Calculated properties

| compound | symmetry | case | functional | remark | result |
|---|---|---|---|---|---|
| V5Ga3 | Fmmm | - | r²SCAN | - | lattice constant a 9.070 Å; lattice constant b 9.070 Å; lattice constant c 10.77 Å |
| trigonal ordered Hf0.5Ti1.5AlC | P3m1 | niobium substituting for titanium (Nb_Ti) (site 3 of 3), 1 in 12 | r²SCAN | - | lattice constant a 3.119 Å; lattice constant c 13.87 Å; mean distance from the doped site to its 3 nearest neighbours 2.159 Å; change in volume per atom 0.251 % |
| rhombohedral AlCuNi2 | R-3m | - | r²SCAN | - | lattice constant a 2.593 Å; lattice constant c 47.98 Å |
| orthorhombic Sn2CuAg5 | Fmm2 | - | r²SCAN | - | lattice constant a 9.438 Å; lattice constant b 12.02 Å; lattice constant c 10.20 Å |
| BaPbHf2O6 | Imm2 | F substituting for O (site 1 of 3), 1 in 18 | PBEsol | - | lattice constant a 5.858 Å; lattice constant b 8.328 Å; lattice constant c 5.857 Å; mean distance from the doped site to its 2 nearest neighbours 2.183 Å; change in volume per atom 0.071 % |
| skippenite (Bi2Se2Te) | - | lutetium substituting for bismuth (Lu_Bi), 12.5% Lu | HSE06+D3 | - | lattice constant a 4.216 Å; lattice constant c 30.10 Å; mean distance from the doped site to its 6 nearest neighbours 2.947 Å; change in volume per atom 0.075 % |
| Cu13Zn3 | P-6m2 | - | r²SCAN | - | lattice constant a 5.108 Å; lattice constant c 8.342 Å |
| Zr2Pd9Ga | P4/mmm | - | r²SCAN | - | lattice constant a 3.975 Å; lattice constant c 11.82 Å |
| trigonal MoW4Nb | P3m1 | - | r²SCAN | - | lattice constant a 4.508 Å; lattice constant c 5.503 Å |
| cubic AlPtMnTi | F-43m | scandium substituting for titanium (Sc_Ti), 1 in 8 | r²SCAN | doubtful | lattice constant a 6.035 Å; mean distance from the doped site to its 8 nearest neighbours 2.660 Å; change in volume per atom 1.031 % |
| tetragonal Al2NiTi | P4/mmm | - | PBEsol | - | lattice constant a 2.825 Å; lattice constant c 6.867 Å; density 4.863 g/cm³; mean distance to the nearest neighbour 2.558 Å; shortest distance between two atoms 2.475 Å |
| rhombohedral Ta2NbTi2C5 | R-3m | - | r²SCAN | - | lattice constant a 3.126 Å; lattice constant c 38.22 Å |
| M-type GdTaO4 | C2/c | Ti substituting for Ta, 1 in 4 | PBEsol | - | lattice constant a 6.961 Å; lattice constant b 10.97 Å; lattice constant c 5.037 Å; mean distance from the doped site to its 4 nearest neighbours 1.874 Å; change in volume per atom -1.007 % |
| ZrIr4Sn6 | I-42m | - | r²SCAN | - | lattice constant a 6.945 Å; lattice constant c 9.655 Å; density 11.21 g/cm³; mean distance to the nearest neighbour 2.637 Å; shortest distance between two atoms 2.590 Å |
| monoclinic Nb3HfC2N2 | Cm | - | r²SCAN | - | lattice constant a 12.02 Å; lattice constant b 3.085 Å; lattice constant c 5.343 Å; density 9.455 g/cm³; mean distance to the nearest neighbour 2.210 Å; β of the conventional cell 115.5 ° |
| B2 NiMn | Pm-3m | Al substituting for Mn, 1 in 16 | r²SCAN | - | lattice constant a 2.917 Å; mean distance from the doped site to its 8 nearest neighbours 2.522 Å; change in volume per atom -0.229 % |
| tetragonal SnAgPd2 | P4/mmm | - | PBEsol | - | lattice constant a 4.159 Å; lattice constant c 3.779 Å |
| trigonal ordered Sn0.2Si0.8C | P3m1 | gallium substituting for silicon (Ga_Si) (site 1 of 4), 1 in 16 | r²SCAN | - | lattice constant a 3.178 Å; lattice constant c 13.15 Å; mean distance from the doped site to its 4 nearest neighbours 2.026 Å; change in volume per atom 0.719 % |
| orthorhombic Ni5PdFe4 | Pmmm | - | r²SCAN | - | lattice constant a 2.565 Å; lattice constant b 3.506 Å; lattice constant c 12.83 Å |
| NiAs-type titanium monoselenide | - | iodine substituting for selenium (I_Se), 1 in 18 | r²SCAN | - | lattice constant a 3.452 Å; lattice constant c 6.773 Å; mean distance from the doped site to its 6 nearest neighbours 2.839 Å; change in volume per atom 1.890 % |
| orthorhombic In2Au8Ge | Immm | - | r²SCAN | - | lattice constant a 4.094 Å; lattice constant b 8.603 Å; lattice constant c 11.92 Å; density 14.85 g/cm³; mean distance to the nearest neighbour 2.833 Å; shortest distance between two atoms 2.803 Å |
| tetragonal NiPt6W | P4/mmm | - | r²SCAN | - | lattice constant a 3.922 Å; lattice constant c 7.701 Å |
| cubic Ru7Sc4Ge6 | Im-3m | iridium substituting for ruthenium (Ir_Ru) (6-fold site), 1 in 14 | r²SCAN | - | lattice constant a 8.114 Å; mean distance from the doped site to its 6 nearest neighbours 2.531 Å; change in volume per atom 0.154 % |
| monoclinic Al8Mo3 | C2/m | silver substituting for aluminum (Ag_Al) (site 4 of 4), 1 in 24 | r²SCAN | - | lattice constant a 9.171 Å; lattice constant b 3.672 Å; lattice constant c 10.01 Å; mean distance from the doped site to its 12 nearest neighbours 2.787 Å; change in volume per atom 0.612 % |
| orthorhombic Zr3CP | Cmcm | - | r²SCAN | - | lattice constant a 3.479 Å; lattice constant b 11.05 Å; lattice constant c 8.671 Å; density 6.309 g/cm³; mean distance to the nearest neighbour 2.376 Å; shortest distance between two atoms 2.285 Å |
| InNbO4 | P2/c | Ni substituting for In, 1 in 4 | HSE06 | - | lattice constant a 4.769 Å; lattice constant b 5.741 Å; lattice constant c 5.108 Å; mean distance from the doped site to its 6 nearest neighbours 2.040 Å; change in volume per atom -2.975 % |
| rhombohedral barium hexafluororhodate(IV) | R-3m | oxygen substituting for fluorine (O_F), 16.7% O | r²SCAN | - | lattice constant a 7.508 Å; lattice constant c 7.223 Å; mean distance from the doped site to its nearest neighbour 1.736 Å; change in volume per atom 0.527 % |
| tetragonal ordered GaP0.25As0.75 | P-4m2 | sulfur substituting for phosphorus (S_P), 1 in 4 | r²SCAN | - | lattice constant a 3.997 Å; lattice constant c 11.17 Å; mean distance from the doped site to its 4 nearest neighbours 2.464 Å; change in volume per atom 0.980 % |
| ordered Zr0.5Ti0.5O2 | - | (110) film, about 7 Å thick ({100} on the underlying tetragonal axes) | PBEsol | - | lattice constant a 6.187 Å; lattice constant b 9.447 Å; mean distance to the nearest neighbour 1.908 Å; height between the outermost atoms 6.635 Å |
| trigonal Al9CuNi2Pt3 | P3m1 | gold substituting for platinum (Au_Pt) (site 1 of 3), 1 in 9 | r²SCAN | - | lattice constant a 4.141 Å; lattice constant c 15.17 Å; mean distance from the doped site to its 11 nearest neighbours 2.687 Å; change in volume per atom 0.405 % |
| Ti2NbSn | P42/mmc | Zr substituting for Nb, 1 in 8 | r²SCAN | - | lattice constant a 5.302 Å; lattice constant c 5.212 Å; mean distance from the doped site to its 2 nearest neighbours 2.687 Å; change in volume per atom 0.945 % |
| tetragonal Ni2PdSc3 | P4/mmm | - | r²SCAN | - | lattice constant a 3.192 Å; lattice constant c 9.622 Å |